We ran LAK on r2SCAN geometries on an O atom (bonded to 1 In, 1 Ga and 2 Zn; 3.50 Å from the defect) at an O vacancy holding one H (charge -1; as H on metal; the missing O was bonded to 1 Ga and 3 Zn; nearest metals Zn at 1.8 Å, Zn at 1.9 Å, Zn at 2.0 Å, Ga at 3.0 Å and In at 3.3 Å) in amorphous InGaZnO$_4$ (remark: such values missed their lab check; a learned potential made the glass; it may ionize in a larger cell; metals trap two of the electrons, and in HSE06 such forms are almost never as stable as charge +1) and found that its ¹⁷O quadrupole coupling constant (C_Q) is -2.24 MHz.